DFT results

* α-quartz GeO2 in P3121, Al on Ge's site next to Si on Ge's site, charge 0, spin 1/2, about C1 symmetry: hybrid DFT (HSE06) (remark: HSE06, which gave the structure, may spread the hole too far) total spin population on the Al atoms -0.01 electrons, total spin population on the Ge atoms -0.01 electrons, total spin population on the O atoms 1.02 electrons, total spin population on the Si atoms 0.00 electrons
* corundum (alumina), Bi replacing Al, q = -1, S = 1/2, approximately C3 symmetry: DD-PBE0 on HSE06 geometries total spin population on the Al atoms 0.04 electrons, total spin population on the Bi atoms 0.50 electrons, total spin population on the O atoms 0.46 electrons
* w-aluminum nitride, H interstitial defect adjacent to Ti replacing Al, Q = -1, S = 1/2, point group ~Cs: DD-PBE0 on HSE06 geometries total spin population on the Al atoms 0.04 electrons, total spin population on the H atoms 0.04 electrons, total spin population on the N atoms 0.08 electrons, total spin population on the Ti atoms 0.84 electrons
* hexagonal La2O3 in P-3m1, Al on La's site next to N on O's site, charge 0, spin 1/2, on the O site with 6 La at a mean 2.73 Å, about Cs symmetry: r2SCAN on HSE06 geometries (remark: this charge is never the stable one) total spin population on the Al atoms 0.00 electrons, total spin population on the La atoms 0.05 electrons, total spin population on the N atoms 0.87 electrons, total spin population on the O atoms 0.08 electrons
* monoclinic zirconia, Al replacing Zr adjacent to Al replacing Zr, q = -1, S = 1/2, approximately C1 symmetry: DD-PBE0 on HSE06 geometries (remark: this charge is never the stable one) total spin population on the Al atoms -0.01 electrons, total spin population on the O atoms 1.02 electrons, total spin population on the Zr atoms -0.01 electrons
* cubic diamond (carbon), substitutional O adjacent to substitutional Al, q = -2, S = 1/2, approximately C1 symmetry: PBEsol on HSE06 geometries total spin population on the Al atoms 0.01 electrons, total spin population on the C atoms 0.87 electrons, total spin population on the O atoms 0.12 electrons
* 4H-silicon carbide in P63mc, B replacing C adjacent to Al replacing Si, 4H, charge state +1, S = 1/2, hexagonal Si and quasi-cubic C sites, approximately Cs symmetry: DD-PBE0 on HSE06 geometries (remark: this charge is never the stable one; probably depends on the cell's size) total spin population on the Al atoms 0.00 electrons, total spin population on the B atoms 0.15 electrons, total spin population on the C atoms 0.75 electrons, total spin population on the Si atoms 0.10 electrons
* m-hafnium oxide, S replacing O adjacent to Al replacing Hf, defect charge 0, S = 1/2, O position (3 × Hf, d_avg = 2.08 Å), ~C1 point symmetry: hybrid DFT (HSE06) (remark: this charge is never the stable one) total spin population on the Al atoms 0.00 electrons, total spin population on the Hf atoms 0.05 electrons, total spin population on the O atoms 0.48 electrons, total spin population on the S atoms 0.48 electrons
* periclase (magnesium oxide), Ti replacing Mg adjacent to Al replacing Mg, charge state 0, total spin 3/2, approximate point group C2v: DD-PBE0 on HSE06 geometries total spin population on the Al atoms 0.01 electrons, total spin population on the Mg atoms 0.24 electrons, total spin population on the O atoms 0.48 electrons, total spin population on the Ti atoms 2.27 electrons
* hexagonal boron nitride, C replacing B adjacent to Al replacing B, q=0, S=1/2, approx. C1, expt. lattice: PBEsol on HSE06 geometries total spin population on the Al atoms 0.03 electrons, total spin population on the B atoms 0.35 electrons, total spin population on the C atoms 0.43 electrons, total spin population on the N atoms 0.19 electrons
* cubic yttrium oxide in Ia-3, Al replacing Y, defect charge -1, S = 1/2, Y position (6 × O, d_avg = 2.28 Å), ~C1 point symmetry: hybrid DFT (HSE06) total spin population on the Al atoms 0.00 electrons, total spin population on the O atoms 0.38 electrons, total spin population on the Y atoms 0.62 electrons